First-principles data

- AsB₃Sb₂ (Imm2), -1.5% (001) biaxial strain: MACE-MPA-0 (machine-learned potential) V/N 17 A^3/atom
- cubic lithium bismuthide: revPBE (remark: without LO-TO splitting) highest-frequency Γ mode without LO–TO splitting 301 cm^-1
- AlOCl (Pmmn), +2% uniaxial strain along [100]: PBE+D3(BJ) elastic strain energy 3.092 meV atom⁻¹, uniaxial stress (tension positive) 3.381 GPa
- Al₃GaO₈Zn₂ (Cm), -4.5% (010) biaxial strain: PBE0@PBE computed band gap 5.5 eV